First-principles data

At the DD-PBE0 on HSE06 geometries level, the B-B pair (BSi–BSi) in α-quartz SiO<sub>2</sub> (charge -1, spin 1/2, about C1 symmetry, nucleus: Si with 4 O at 1.59 to 1.63 Å, 3.42 Å from the atom with the most spin) shows a Voronoi spin population of the atom of 0.000 electrons.
At the harmonic transition-state theory on RPBE//rev-vdW-DF2 level, the reaction TaNI* → TaN* + I* on N-terminated ε-TaN(10-11) shows a log10 of the forward rate constant in s⁻¹ at 200 °C of 8.5, a log10 of the forward rate constant in s⁻¹ at 300 °C of 9.2, a log10 of the forward rate constant in s⁻¹ at 400 °C of 9.7 and a log10 of the reverse rate constant in s⁻¹ at 300 °C, per site at unit coverages of 10.2.
According to DFT (r2SCAN), a regular In-O bond near the amorphous Al<sub>2</sub>O<sub>3</sub>/bixbyite In<sub>2</sub>O<sub>3</sub>(001) interface (0.6 Å into the bixbyite In2O3 from interface 2, total charge 0, reaction: In-O + H2O → In-OH + H-O) (remark: one path at one site in one model; the reactants have a lower arrangement; not checked against measurements) has an initial-state energy relative to the isolated neutral site and gas-phase H<sub>2</sub>O of 0.46 eV.
According to HISS, interstitial H near the a-ZrO<sub>2</sub>/a-Al<sub>2</sub>O<sub>3</sub> interface (depth of 1.7 Å in amorphous Al<sub>2</sub>O<sub>3</sub> from interface 1, 1 O neighbor(s) in charge state +1, 1 Al neighbor(s) in charge state -1) (remark: one site in one model; the H stays a proton, with its electrons on the stack's own atoms; the same calculation in HSE06 missed its lab check) has an effective correlation energy U_eff at charge state 0 of -1.70 eV.
According to rev-vdW-DF2, In_Rh in the outermost atomic layer of Rh(100) has a height of In relative to the top atomic plane of the clean surface of 0.49 angstrom, a deviation of the indium atom from the regular lattice position of 0.49 angstrom, a nearest-neighbor In–Rh distance of 2.78 angstrom, a Bader charge on In of 0.53 e and a largest host-lattice atomic displacement u<sub>max</sub> of 0.05 angstrom.
At the LDA on r²SCAN+rVV10 geometries level, substitutional Ga on the Al site at the 180° domain wall lying in the (10-10) plane of wurtzite AlN (zigzag inversion domain wall IDB*, defect charge 0, one defect in every 185 Å² of wall plane) (remark: not checked against measurements) shows a defect–wall interaction energy, with attraction counted as positive of 0.001 eV and an unsigned energy difference of the defect between the two domains of 0.000 eV.
According to r²SCAN-D4/SMD//B3LYP-D4 with no outer waters and a literature proton hydration energy, the deprotonation of [Ga(OH)(H<sub>2</sub>O)<sub>5</sub>]²⁺ in water to give [Ga(OH)<sub>2</sub>(H<sub>2</sub>O)<sub>4</sub>]⁺ and H⁺ (remark: the same calculation in ωB97M-V/SMD missed its lab check; the method's mean absolute error on like measurements is 4.0 log units) has a negative base-10 logarithm of the acid dissociation constant at 25 °C of 0.0.
According to DFT (PBEsol), the polar Pca2₁ phase of Hf<sub>0.5</sub>Zr<sub>0.5</sub>O<sub>2</sub> with 6.25 cat.% Sc and compensating vacancies on 1.56% of O sites ((001)-oriented film at -1% epitaxial strain, biaxial, one Hf<sub>15</sub>Zr<sub>15</sub>Sc<sub>2</sub>O<sub>63</sub> special quasirandom structure, uniform switching through the Pbcm phase, oxygen ions passing through the cation planes) (remark: the same calculation in r2SCAN+rVV10 missed its lab check; real films switch at far lower fields) has a homogeneous-switching coercive field from the path's steepest slope, forward of 18.1 MV/cm and an intrinsic coercive field for backward switching, from the steepest slope of the energy path of 18.3 MV/cm.
According to a mean-field microkinetic model on optB88-vdW//rev-vdW-DF2 (worse than guessing on published processes), thermal ALD of Mo on Mo(110) from MoH2Cp2, then N2O (doses: 10 Pa for 2 s then 100 Pa for 10 s, with 5 s purges) (remark: this model missed its lab check; the model has no sink for the precursor's carbon, so any that stays limits growth; no sign that the precursor is stable; saturation is unsure, as dense layers rebuild the surface) has an upper bound of the ALD temperature window, 50–400 °C scan of 400 °C.
According to HSE06 on r²SCAN geometries, the intrinsic-type stacking fault on the (111) plane of ZnTe in F-43m (3% compressive strain normal to the plane, including the work done against the constant normal stress) (remark: not checked against measurements) has a planar fault energy of 26.8 mJ/m².
At the ωB97M-V//ωB97X-D3(BJ) level, the gas-phase dissociation InCl3(OH2) → InCl3 + H2O (remark: not checked against measurements) shows a bond strength (BDE, 0 K) of 0.81 eV.
According to HSE06 on r²SCAN+rVV10 geometries, Ba-alloyed rock-salt MgO containing 1 Ba in place of Mg per 16 formula units (no external stress) (remark: not checked against measurements) has an energy relative to 0.937 rock-salt MgO + 0.063 rock-salt BaO of 298.8 meV per formula unit.
At the r²SCAN-D4//ωB97X-D3(BJ) level, the gas-phase ligand exchange SiCl4 + SiH4 → SiHCl3 + SiH3Cl (remark: not checked against measurements) shows a Δ<sub>r</sub>H(298 K) of 2.0 kJ mol⁻¹.
At the RPBE//rev-vdW-DF2 level, CH<sub>2</sub>C(O)CHC(CH)O* on CO-precovered Ru(0001), 3.9 CO nm⁻² (slab cell with a surface area of 1.02 nm²) (remark: the same calculation in rev-vdW-DF2 missed its lab check on clean surfaces) shows an energy of formation from CH<sub>4</sub>(g), H<sub>2</sub>O(g) and H<sub>2</sub>(g) of 7.84 eV and an adsorption energy relative to that on the clean surface (positive = destabilized) of 0.45 eV.
According to r²SCAN-D4//ωB97X-D3(BJ), the ionizing electron–ZnH(NH<sub>2</sub>) collision producing ZnH + NH<sub>2</sub>⁺ + 2e in the gas phase (remark: not checked against measurements) has a thermochemical threshold at 0 K of 14.52 eV.
According to r²SCAN ΔSCF, a Ga atom (neighbours O at 1.81, 1.85 and 1.89 Å; H at 1.60 Å; nearest metal Ga at 3.18 Å; 1.6 Å from the defect) at an O vacancy holding two H (charge +2; as one H on metal and a hydroxyl; the missing O was bonded to 1 In, 1 Ga and 1 Zn; nearest metals Ga at 1.8 Å, In at 2.4 Å, Zn at 2.5 Å, Zn at 3.0 Å and Ga at 3.6 Å) in amorphous InGaZnO<sub>4</sub> (remark: not checked against measurements; a learned potential made the glass; without the cell's charged background, about 0.2 eV higher per unit of positive charge) has a ΔE<sub>B</sub>(Ga 2p) with respect to the pristine-film Ga average of 0.41 eV.
According to harmonic transition-state theory on RPBE//rev-vdW-DF2, the surface reaction CHCHCH_ads → C<sub>2</sub>H<sub>2</sub>_ads + CH_ads over Ni(111) (remark: the saddle has no imaginary mode on a rigid slab; the barrier may be too low, as DFT didn't follow the whole path) has a log10 of the forward rate constant in s⁻¹ at 200 °C of 4.7, a log10 of the forward rate constant in s⁻¹ at 300 °C of 6.1, a log10 of the forward rate constant in s⁻¹ at 400 °C of 7.2 and a log10 of the reverse rate constant in s⁻¹ at 300 °C, per site at unit coverages of 3.6.
At the PBEsol on HSE06 geometries level, the vacancy-N pair (VO–NO) in tetragonal GeO<sub>2</sub> (charge +2, spin 1/2, about C2v symmetry, nucleus: Ge with 5 O at 1.85 to 1.87 Å and 1 N at 2.11 Å, 2.11 Å from the atom with the most spin) (remark: the isotropic part lacks core polarization) shows a ⁷³Ge isotropic HF parameter a of 6.54 MHz and a ⁷³Ge dipolar hyperfine constant T (A∥ = a<sub>iso</sub> + 2T) of 0.21 MHz.
According to r²SCAN+rVV10, the etch step (*N)SiF3 + HF(g) + NH3(g) → *NH + NH3(g) + SiF4(g) (HF breaking the last Si-N back bond, with NH3 as the proton's relay; once the site has reacted with 2 HF; the site also has a dative bond to *NH2) on amorphous Si<sub>3</sub>N<sub>4</sub> functionalized with NH<sub>2</sub> (4.3/nm²) and NH (4.3/nm²) (attack on the 1.73 Å bond of Si, initially 1.61, 1.61 and 1.63 Å from its three F neighbours and 1.73 and 2.15 Å from its two N neighbours, 1.16 nm² slab cell) (remark: one patch of a glass that a learned potential made; one site of one small amorphous model; the surface is metastable, as it has a lower form) has a calculated energy gap E<sub>g</sub> of the thin slab with its surface states prior to the reaction of 3.96 eV.
At the rev-vdW-DF2 level, the reaction Sc(Cp)* + H* → Sc* + CpH* on Al/Sc-terminated Al3Sc(111) (remark: the saddle is only one stage's, and another may be higher; DFT didn't follow the whole path) shows a d(Sc–C) at the transition state for the bond being cleaved of 4.57 angstrom, a C-H separation at the saddle point for the nascent bond of 1.10 angstrom, a rigid-slab imaginary frequency at the first-order saddle point, given as a positive number of 51 1/cm, a net charge on the adsorbate at the saddle point (Bader partitioning) of -0.42 e and a ΔZPE‡ (forward) of 0.09 eV.
According to r²SCAN+rVV10//rev-vdW-DF2, SiF<sub>2</sub>I(a) → SiFI(a) + F(a) on the Si-terminated (10-12) face of TaSi<sub>2</sub> (remark: the same calculation in rev-vdW-DF2 missed its lab check) has an energy barrier for the surface reaction from the adsorbed initial state of 0.63 eV.
According to optB88-vdW//rev-vdW-DF2, SiH<sub>3</sub>SiH<sub>2</sub>SiH<sub>2</sub> adsorbed on the O-precovered (12.1 nm⁻²), Si-terminated (112) surface of tetragonal MoSi<sub>2</sub> (slab cell with a surface area of 1.24 nm²) (remark: the same calculation in rev-vdW-DF2 missed its lab check on clean surfaces; the surface itself rearranges; the layer has a lower arrangement that the search missed; may include a further rebuilding of the surface) has a formation energy w.r.t. SiH<sub>4</sub>(g) + H<sub>2</sub>(g) of -0.62 eV and an adsorption energy relative to that on the clean surface (positive = destabilized) of 0.44 eV.
According to binary-encounter-Bethe (BEB) theory on Hartree-Fock orbitals with an ωB97M-V threshold, gaseous GaCl3(SMe2) (name: trichloro(dimethyl sulfide)gallium) (remark: not checked against measurements) has an electron-impact ionisation rate coefficient for Maxwellian electrons at kT = 2 eV of 3.2e-16 m³/s, an electron-impact ionisation rate coefficient for Maxwellian electrons at kT = 3 eV of 3.2e-15 m³/s, an electron-impact ionisation rate coefficient for Maxwellian electrons at kT = 5 eV of 2.4e-14 m³/s and an electron-impact ionisation rate coefficient for Maxwellian electrons at kT = 10 eV of 1.3e-13 m³/s.
According to DFT (PBEsol), the band of the O-H stretch of OH bonded to two Hf (the higher in wavenumber of 2 such; one mode per cell) at the reacting site after the step O-HfCl3* + H2O → O-HfCl2(OH)* + HCl (earlier: HfCl4 binds at O-H and loses Cl as HCl) on hydroxylated monoclinic HfO2(-111), with 2.3 terminal OH and 2.3 bridging OH per nm² (1.3 nm² cell) (remark: the product may have lower forms) has a ⟨d⟩ of the stretching bonds of 0.975 angstrom.